Relaxed structures from a DFT study of Cl on S's site at the Zn core of the 30° Shockley partial in ZnS (F-43m)

They can include metastable forms and reference structures, such as a clean host or a free molecule. Learned potentials proposed many of the starting structures, and made any amorphous part.

The defect in the dipole's cell (ClS287Zn288, net moment 1 μB), relaxed in r2SCAN:
576
Lattice="20.4859 -18.6917 0.9476 19.2474 18.6917 -1.1336 0 0 15.2456" pbc="T T T"
Zn 12.673 9.651 -0.454
Zn 25.905 9.767 -0.527
S 25.897 12.076 -0.485
S 21.555 5.833 -0.37
Zn 17.112 6.572 -0.367
Zn 23.738 6.633 -0.428
S 17.104 8.918 -0.397
S 23.715 8.955 -0.443
Zn 19.308 9.704 -0.393
S 12.698 12.035 -0.449
S 19.319 12.042 -0.369
Zn 14.933 12.779 -0.386
Zn 21.527 12.843 -0.399
Zn 21.617 3.504 -0.288
S 21.554 15.174 -0.331
Zn 17.216 15.94 -0.277
Zn 19.604 0.386 -0.104
Zn 12.993 0.326 -0.026
Zn 17.556 -2.727 0.086
Zn 24.185 -2.73 0.104
S 15.389 -3.517 0.165
S 28.757 -3.447 0.198
Zn 28.731 -5.832 0.322
S 13.264 -6.653 0.359
Zn 11.036 -2.73 0.389
Zn 8.858 -5.837 0.558
S 8.84 -3.541 0.642
S 35.462 -3.561 0.669
Zn 4.522 -2.707 0.747
Zn 30.857 -2.643 0.76
S 37.783 -0.414 0.769
Zn 35.629 0.404 0.838
S 4.585 -0.374 0.854
S 31.115 -0.348 0.894
Zn 2.428 0.413 0.923
Zn 9.141 0.305 0.968
S 35.749 2.722 1.001
Zn 4.837 3.516 1.098
S 9.326 2.675 1.223
Zn 31.428 3.588 1.155
S 31.445 5.89 1.197
Zn 7.121 6.588 1.254
S 29.229 2.882 1.35
S 11.562 5.761 1.412
Zn 27.021 6.692 1.353
S 27.011 8.997 1.368
Zn 24.816 12.87 1.433
Zn 11.574 3.367 1.462
S 18.244 5.821 1.545
S 24.854 5.853 1.472
Zn 13.768 6.534 1.492
Zn 20.436 6.604 1.535
S 13.78 8.9 1.455
S 20.415 8.937 1.511
Zn 15.991 9.672 1.507
Zn 22.613 9.735 1.469
S 16.011 12.024 1.526
S 22.613 12.061 1.499
Zn 18.227 12.811 1.542
S 16.12 2.707 1.601
S 22.738 2.72 1.623
Zn 18.304 3.482 1.626
Zn 24.9 3.533 1.555
S 18.272 15.15 1.619
Zn 20.489 15.962 1.588
S 27.222 -0.415 1.734
S 20.723 -0.399 1.815
Zn 16.312 0.372 1.812
Zn 22.887 0.395 1.79
S 14.167 -0.411 1.884
Zn 29.233 0.657 1.924
S 23.085 -15.943 2.033
S 18.684 -3.506 2
S 25.34 -3.505 2.024
Zn 20.864 -2.728 1.977
Zn 18.711 -15.167 2.072
S 18.764 -12.84 2.136
S 25.375 -12.828 2.12
Zn 20.971 -12.052 2.106
S 20.985 -9.717 2.122
Zn 23.189 -8.947 2.126
S 16.555 -6.618 2.148
S 23.18 -6.606 2.086
Zn 18.74 -5.833 2.088
Zn 25.381 -5.849 2.125
Zn 14.26 -2.729 2.067
Zn 27.531 -2.728 2.069
Zn 14.402 -12.042 2.226
S 27.621 -9.737 2.191
Zn 16.582 -8.937 2.171
S 29.847 -6.616 2.23
S 14.391 -9.734 2.256
Zn 29.833 -8.994 2.284
Zn 12.159 -5.868 2.272
S 12.124 -3.581 2.258
Zn 9.971 -8.933 2.399
S 9.954 -6.631 2.446
Zn 32.06 -5.895 2.403
S 32.129 -3.534 2.459
S 5.581 -3.506 2.64
Zn 7.797 -2.694 2.568
Zn 34.364 -2.744 2.569
S 34.514 -0.418 2.716
Zn 38.888 0.397 2.689
S 1.322 -0.392 2.82
S 7.836 -0.387 2.752
Zn 5.708 0.407 2.765
Zn 32.36 0.394 2.808
Zn 34.68 3.522 2.92
S 5.931 2.748 3.005
S 32.482 2.72 3.026
Zn 8.203 3.433 3.114
Zn 30.345 6.68 3.116
S 8.22 5.808 3.167
Zn 28.146 3.669 3.276
S 28.133 5.956 3.254
Zn 10.446 6.538 3.302
S 10.455 8.915 3.251
Zn 25.906 9.766 3.287
S 25.898 12.075 3.327
S 12.765 2.668 3.409
S 26.025 2.734 3.448
S 14.911 5.802 3.408
S 21.557 5.833 3.442
Zn 17.112 6.574 3.444
Zn 23.74 6.634 3.381
S 17.103 8.919 3.414
S 23.716 8.956 3.369
Zn 12.667 9.668 3.352
Zn 19.307 9.704 3.418
S 12.694 12.03 3.351
S 19.318 12.042 3.443
Zn 14.912 12.797 3.432
Zn 21.525 12.842 3.413
S 19.442 2.716 3.544
Zn 14.954 3.449 3.486
Zn 21.618 3.504 3.521
S 21.556 15.173 3.483
Zn 17.186 15.941 3.526
S 10.932 -0.539 3.695
S 17.444 -0.399 3.733
S 23.998 -0.402 3.715
Zn 19.606 0.387 3.709
Zn 26.147 0.402 3.659
Zn 12.992 0.326 3.786
Zn 22.001 -15.165 3.943
S 22.002 -3.503 3.893
Zn 17.557 -2.726 3.898
Zn 24.192 -2.73 3.912
S 19.783 -15.962 3.97
S 22.064 -12.827 4.008
Zn 17.679 -12.052 4.049
Zn 24.281 -12.056 4.025
S 24.304 -9.708 4.035
Zn 19.88 -8.941 4.029
S 19.861 -6.61 3.996
S 26.528 -6.591 4.039
Zn 22.055 -5.837 3.985
S 15.39 -3.516 3.977
S 28.767 -3.431 4
S 15.479 -12.851 4.118
S 17.682 -9.727 4.071
Zn 26.518 -8.953 4.089
Zn 15.439 -5.831 4.057
Zn 28.732 -5.809 4.115
Zn 13.287 -8.952 4.171
S 13.266 -6.65 4.171
Zn 11.036 -2.73 4.2
S 11.082 -9.708 4.291
Zn 8.858 -5.836 4.369
Zn 31.01 -2.758 4.383
S 8.84 -3.54 4.453
S 35.446 -3.548 4.458
Zn 4.523 -2.707 4.56
S 37.782 -0.413 4.585
Zn 35.615 0.386 4.646
Zn 29.251 0.634 4.551
S 4.585 -0.374 4.665
S 31.282 -0.437 4.715
Zn 2.427 0.412 4.735
Zn 9.14 0.305 4.779
S 35.749 2.713 4.812
Zn 4.836 3.516 4.91
Zn 31.446 3.591 4.941
S 9.326 2.675 5.034
S 31.45 5.893 5.003
Zn 7.122 6.59 5.064
S 29.259 2.863 5.152
S 11.562 5.76 5.223
Zn 27.021 6.696 5.174
S 27.011 8.999 5.186
Zn 24.816 12.869 5.244
Zn 11.574 3.367 5.274
Zn 24.902 3.534 5.336
S 24.855 5.855 5.284
Zn 13.767 6.537 5.302
Zn 20.436 6.604 5.345
S 13.778 8.901 5.262
S 20.416 8.937 5.322
Zn 15.987 9.677 5.316
Zn 22.613 9.735 5.28
S 16.009 12.027 5.335
S 22.613 12.061 5.31
S 16.12 2.707 5.412
S 22.74 2.722 5.434
Zn 18.304 3.484 5.436
S 18.244 5.822 5.356
Zn 18.222 12.814 5.351
S 18.264 15.153 5.422
Zn 20.482 15.962 5.396
S 20.726 -0.397 5.63
S 27.384 -0.349 5.564
Zn 16.313 0.372 5.623
Zn 22.889 0.397 5.604
S 14.167 -0.411 5.695
S 23.085 -15.943 5.845
S 18.686 -3.505 5.811
S 25.369 -3.479 5.83
Zn 20.866 -2.727 5.786
Zn 27.565 -2.679 5.848
Zn 18.707 -15.17 5.883
S 18.766 -12.841 5.947
S 25.375 -12.827 5.931
Zn 20.972 -12.05 5.917
S 20.989 -9.714 5.933
Zn 23.193 -8.939 5.936
S 23.19 -6.596 5.896
Zn 18.742 -5.831 5.899
Zn 25.391 -5.828 5.929
Zn 14.26 -2.729 5.879
Zn 14.406 -12.04 6.033
S 27.622 -9.736 6.001
Zn 16.583 -8.935 5.981
S 16.556 -6.616 5.96
S 29.849 -6.611 6.032
S 14.393 -9.732 6.067
Zn 29.834 -8.985 6.089
Zn 12.159 -5.867 6.084
S 12.125 -3.581 6.07
Zn 9.971 -8.932 6.21
Zn 32.074 -5.898 6.204
S 9.955 -6.63 6.258
S 32.128 -3.544 6.282
Zn 34.359 -2.764 6.368
Zn 7.798 -2.694 6.38
S 5.582 -3.506 6.452
S 34.51 -0.425 6.547
Zn 38.887 0.396 6.499
S 1.322 -0.392 6.633
S 7.835 -0.387 6.564
Zn 5.708 0.407 6.576
Zn 32.367 0.428 6.608
Zn 34.693 3.525 6.727
S 5.931 2.748 6.816
S 32.487 2.736 6.835
Zn 8.203 3.433 6.925
Zn 30.346 6.674 6.919
Zn 28.135 3.622 7.045
S 8.22 5.808 6.978
S 28.142 5.919 7.062
Zn 10.446 6.538 7.111
S 10.455 8.916 7.06
Zn 25.905 9.768 7.101
S 25.897 12.076 7.14
S 12.764 2.668 7.22
S 14.912 5.801 7.218
Zn 23.738 6.634 7.19
S 17.103 8.92 7.223
S 23.716 8.956 7.181
Zn 12.668 9.665 7.159
Zn 19.307 9.705 7.227
S 12.696 12.027 7.167
Zn 14.914 12.794 7.24
Zn 21.525 12.843 7.223
S 26.012 2.75 7.257
Zn 14.954 3.448 7.297
Zn 21.617 3.507 7.328
S 21.556 5.835 7.253
Zn 17.111 6.575 7.254
S 19.318 12.042 7.251
S 21.555 15.174 7.291
Zn 17.187 15.939 7.332
Zn 26.18 0.439 7.411
S 19.442 2.717 7.354
S 10.931 -0.539 7.507
S 17.443 -0.399 7.544
S 24.037 -0.394 7.515
Zn 19.605 0.388 7.52
Zn 12.992 0.326 7.597
S 22.009 -3.497 7.702
Zn 17.558 -2.725 7.709
Zn 24.198 -2.727 7.708
S 19.782 -15.962 7.782
Zn 22 -15.165 7.754
S 22.064 -12.827 7.82
Zn 24.281 -12.055 7.835
S 24.304 -9.707 7.846
Zn 19.882 -8.938 7.839
S 19.864 -6.607 7.807
S 26.525 -6.59 7.847
Zn 22.058 -5.833 7.794
S 15.39 -3.516 7.788
S 28.752 -3.435 7.811
S 15.482 -12.848 7.929
Zn 17.682 -12.05 7.859
S 17.684 -9.725 7.882
Zn 26.517 -8.952 7.896
Zn 15.439 -5.832 7.868
Zn 28.729 -5.815 7.908
Zn 13.286 -8.954 7.98
S 13.265 -6.652 7.982
Zn 11.036 -2.73 8.012
S 11.08 -9.714 8.101
Zn 8.858 -5.837 8.181
Zn 30.985 -2.77 8.157
S 8.84 -3.54 8.265
S 35.446 -3.55 8.271
Zn 4.522 -2.706 8.37
S 37.784 -0.414 8.401
Zn 35.622 0.39 8.45
S 4.585 -0.373 8.477
S 31.197 -0.411 8.489
Zn 2.427 0.412 8.546
Zn 9.14 0.305 8.59
S 35.749 2.715 8.625
Zn 4.836 3.516 8.721
Zn 31.465 3.6 8.749
S 9.326 2.675 8.845
S 31.446 5.894 8.815
Zn 29.25 0.63 8.888
Zn 7.121 6.588 8.874
S 29.254 2.87 8.963
S 11.562 5.761 9.034
Zn 27.026 6.684 8.975
S 27.013 8.989 8.994
Zn 11.574 3.367 9.085
S 24.854 5.857 9.095
Zn 13.768 6.531 9.112
S 13.783 8.896 9.069
S 20.415 8.938 9.132
Zn 15.992 9.673 9.126
Zn 22.612 9.736 9.091
S 16.012 12.025 9.146
S 22.613 12.062 9.121
Zn 24.816 12.871 9.056
S 16.118 2.708 9.224
S 22.737 2.721 9.243
Zn 18.302 3.484 9.246
Zn 24.892 3.541 9.153
S 18.242 5.822 9.166
Zn 20.434 6.606 9.156
Zn 18.228 12.811 9.161
S 18.269 15.151 9.228
Zn 20.487 15.962 9.206
S 20.735 -0.396 9.436
S 27.316 -0.381 9.392
Zn 16.31 0.373 9.434
Zn 22.899 0.397 9.401
S 14.165 -0.412 9.506
S 18.689 -3.504 9.622
S 25.348 -3.488 9.643
Zn 20.87 -2.726 9.596
S 23.085 -15.943 9.656
Zn 18.71 -15.169 9.695
S 25.375 -12.827 9.742
Zn 20.972 -12.051 9.728
S 20.987 -9.715 9.744
Zn 23.191 -8.942 9.747
S 23.184 -6.599 9.708
Zn 18.743 -5.831 9.71
Zn 25.385 -5.84 9.738
Zn 14.259 -2.73 9.69
Zn 27.541 -2.732 9.654
S 18.764 -12.841 9.759
Zn 14.407 -12.039 9.842
S 27.62 -9.736 9.812
Zn 16.583 -8.935 9.792
S 16.557 -6.616 9.771
S 29.843 -6.613 9.837
S 14.392 -9.732 9.878
Zn 29.833 -8.993 9.895
Zn 12.158 -5.868 9.895
S 12.124 -3.582 9.881
Zn 9.971 -8.935 10.02
Zn 32.059 -5.9 9.997
S 9.954 -6.633 10.069
S 32.121 -3.531 10.085
Zn 7.798 -2.694 10.191
Zn 34.359 -2.749 10.162
S 5.581 -3.505 10.263
S 34.488 -0.417 10.349
Zn 38.889 0.398 10.311
S 1.322 -0.392 10.445
S 7.836 -0.387 10.375
Zn 5.708 0.407 10.387
Zn 32.352 0.433 10.4
Zn 34.691 3.528 10.536
S 5.931 2.748 10.627
S 32.478 2.734 10.649
Zn 8.203 3.433 10.736
Zn 30.348 6.675 10.737
S 8.22 5.809 10.789
Zn 28.121 3.632 10.881
S 28.142 5.92 10.873
Zn 10.446 6.536 10.923
S 10.455 8.919 10.872
Zn 25.906 9.764 10.908
S 25.897 12.074 10.95
S 12.764 2.668 11.032
S 14.911 5.802 11.031
Zn 23.736 6.637 11.002
S 17.104 8.918 11.035
S 23.715 8.957 10.991
Zn 12.674 9.646 10.962
Zn 19.308 9.704 11.04
S 12.704 12.028 10.956
Zn 21.527 12.843 11.034
S 26.005 2.748 11.07
Zn 14.954 3.448 11.11
Zn 21.612 3.507 11.139
S 21.554 5.835 11.063
Zn 17.112 6.572 11.066
S 19.319 12.042 11.063
Zn 14.933 12.78 11.056
S 21.555 15.173 11.103
Zn 17.208 15.941 11.135
S 19.439 2.716 11.163
S 10.931 -0.54 11.319
S 24.016 -0.4 11.329
Zn 19.604 0.387 11.325
Zn 26.144 0.443 11.267
S 17.442 -0.4 11.352
Zn 12.992 0.326 11.409
S 22.005 -3.5 11.517
Zn 17.557 -2.726 11.519
Zn 24.193 -2.732 11.532
S 19.782 -15.962 11.595
Zn 22 -15.165 11.566
S 22.062 -12.827 11.631
Zn 24.279 -12.057 11.647
S 19.862 -6.609 11.619
Zn 22.056 -5.836 11.607
S 15.39 -3.517 11.599
S 28.712 -3.452 11.633
S 15.477 -12.848 11.74
Zn 17.679 -12.05 11.67
S 17.682 -9.725 11.693
S 24.301 -9.709 11.657
Zn 26.513 -8.959 11.706
Zn 19.88 -8.94 11.651
S 26.519 -6.595 11.661
Zn 15.438 -5.832 11.679
Zn 28.722 -5.841 11.712
Zn 13.286 -8.955 11.792
S 13.265 -6.653 11.793
Zn 11.036 -2.731 11.823
Zn 30.878 -2.677 11.816
S 11.079 -9.715 11.913
Zn 8.858 -5.838 11.992
S 35.446 -3.555 12.065
S 8.84 -3.542 12.076
Zn 4.522 -2.706 12.182
S 37.771 -0.412 12.209
S 4.586 -0.373 12.288
S 31.183 -0.413 12.305
Zn 35.613 0.408 12.25
Zn 9.14 0.305 12.402
Zn 2.43 0.413 12.357
S 35.745 2.723 12.436
Zn 4.837 3.515 12.532
Zn 31.463 3.598 12.576
S 31.444 5.892 12.631
S 9.326 2.676 12.657
Zn 7.12 6.583 12.687
Zn 29.241 0.632 12.794
S 29.251 2.87 12.783
S 11.562 5.762 12.846
Zn 27.022 6.687 12.79
S 27.012 8.991 12.803
Zn 11.574 3.367 12.897
S 24.851 5.859 12.904
Zn 13.768 6.534 12.926
S 13.778 8.903 12.886
S 20.415 8.937 12.945
Zn 15.992 9.665 12.939
Zn 22.612 9.735 12.904
S 22.613 12.061 12.933
Zn 24.816 12.87 12.866
S 16.12 2.707 13.036
Zn 24.883 3.544 12.974
S 18.243 5.821 12.979
Zn 20.436 6.604 12.969
S 16.019 12.02 12.957
Zn 18.235 12.813 12.974
S 18.264 15.153 13.043
Zn 20.487 15.962 13.018
S 22.73 2.72 13.052
Zn 18.304 3.482 13.059
S 20.719 -0.4 13.245
S 27.298 -0.384 13.205
Zn 16.312 0.372 13.245
Zn 22.879 0.397 13.216
S 14.167 -0.412 13.317
S 18.684 -3.507 13.433
Zn 20.864 -2.729 13.409
S 23.085 -15.943 13.468
Zn 18.71 -15.167 13.506
Zn 20.971 -12.051 13.54
S 23.185 -6.6 13.521
Zn 18.74 -5.833 13.522
S 25.351 -3.489 13.463
Zn 14.259 -2.73 13.501
Zn 27.54 -2.72 13.507
S 18.763 -12.839 13.57
S 25.374 -12.829 13.554
S 20.986 -9.715 13.556
S 27.615 -9.74 13.624
Zn 16.581 -8.937 13.604
Zn 23.19 -8.943 13.56
S 16.554 -6.618 13.582
Zn 25.385 -5.841 13.558
Zn 14.405 -12.04 13.657
S 14.39 -9.733 13.69
Zn 29.825 -9.012 13.713
S 29.827 -6.615 13.658
Zn 12.158 -5.869 13.707
S 12.124 -3.582 13.692
Zn 9.971 -8.935 13.833
Zn 32.063 -6.134 13.818
S 9.954 -6.633 13.881
Cl 32.1 -3.511 13.898
Zn 7.798 -2.694 14.002
Zn 34.611 -2.678 13.998
S 5.581 -3.506 14.074
Zn 38.891 0.399 14.118
S 7.836 -0.387 14.187
S 34.478 -0.392 14.16
Zn 5.709 0.407 14.199
S 1.322 -0.392 14.253
Zn 32.318 0.423 14.282
S 5.932 2.748 14.439
Zn 34.683 3.525 14.355
S 32.474 2.73 14.469
Zn 8.203 3.432 14.548
S 8.22 5.808 14.601
Zn 30.342 6.673 14.555
Zn 28.116 3.626 14.716
S 28.136 5.921 14.682
Zn 10.446 6.535 14.736
S 10.455 8.918 14.685
S 12.765 2.668 14.843
S 14.911 5.802 14.842
S 25.994 2.747 14.877
Zn 14.954 3.448 14.921
S 19.442 2.715 14.977
S 10.932 -0.539 15.13
S 23.994 -0.401 15.133
Zn 26.131 0.443 15.085
S 17.442 -0.4 15.166
S 21.998 -3.503 15.327
S 19.782 -15.961 15.404
Zn 22.001 -15.165 15.377
S 22.063 -12.827 15.442
S 19.86 -6.611 15.43
Zn 22.053 -5.838 15.42
Zn 17.677 -12.052 15.484
Zn 24.28 -12.057 15.459
S 17.681 -9.727 15.505
S 24.302 -9.709 15.469
Zn 26.516 -8.957 15.524
Zn 19.878 -8.942 15.463
S 26.526 -6.594 15.474
Zn 15.437 -5.833 15.491
S 15.475 -12.849 15.553
Zn 13.284 -8.956 15.606
S 11.079 -9.715 15.725
